First-principles data

ordered In0.8Al0.2As (#160) | r²SCANh | calculated E_gap 0.90 eV
CdHg3O4 (Pm), +1% biaxial strain in the (010) plane | rVV10 | calculated minimum vertical band gap 0.896 eV